compound & case & functional & remark & result \\
\hline
the reaction RhHCl2* → RhCl2* + H* on Rh(111) & - & r2SCAN+rVV10//rev-vdW-DF2 & the same calculation in rev-vdW-DF2 missed its lab check; the slab's lower magnetic state isn't used & activation energy from the adsorbed reactant 0.02 eV \\
reaction Ir(EtCp)(cod)* → Ir(EtCp)* + cod* on Ir(211) & cod: 1,5-cyclooctadiene & optB88-vdW//rev-vdW-DF2 & the same calculation in rev-vdW-DF2 missed its lab check; the barrier may be far too high, as the path may not begin at the reactant's lowest pose; the saddle is mainly another motion than the bond's breaking & activation energy from the adsorbed reactant 3.49 eV; E_a,app (from the gas-phase reactant) -0.67 eV \\
H loss from cyclo[C(CH2CH2)CHCHCHCH]* to the surface, giving cyclo[C(CHCH2)CHCHCHCH]* + H*, on Ru(10-11) & - & optB88-vdW//rev-vdW-DF2 & the same calculation in rev-vdW-DF2 missed its lab check & activation energy from the adsorbed reactant 0.28 eV \\
the reaction MoO2(acac)2* → MoO2(acac)* + acac* on Mo(321) & acac: acetylacetonate & optB88-vdW//rev-vdW-DF2 & the same calculation in rev-vdW-DF2 missed its lab check; the barrier may be far too high, as the path may not begin at the reactant's lowest pose; the saddle is mainly another motion than the bond's breaking & activation energy from the adsorbed reactant 1.09 eV; E_a,app (from the gas-phase reactant) -5.45 eV \\
reaction SiBr2Cl* → SiBr2* + Cl* on Si-terminated ZrSi2(021) (axes c < a < b) & - & rev-vdW-DF2 & this method missed its lab check; the saddle has no imaginary mode on a rigid slab; the surface itself rearranges & activation energy from the adsorbed reactant 0.43 eV \\
dissociation of adsorbed CH3CHCHC into adsorbed CH2CHCHC and H on the Al/Ni-terminated NiAl(110) surface & - & r2SCAN+rVV10//rev-vdW-DF2 & the same calculation in rev-vdW-DF2 missed its lab check & activation energy from the adsorbed reactant 1.00 eV \\
reaction Mo((CH3)3CN)N* → MoN* + (CH3)3CN* on Mo/N-terminated β-Mo2N(001) & - & rev-vdW-DF2 & this method missed its lab check; the program warned about an electronic state & activation energy from the adsorbed reactant 0.93 eV \\
reaction CN* → C* + N* on Si-terminated IrSi(011) (axes b < a < c) & - & r2SCAN+rVV10//rev-vdW-DF2 & the same calculation in rev-vdW-DF2 missed its lab check; the barrier may be too low, as DFT didn't follow the whole path & activation energy from the adsorbed reactant 3.23 eV \\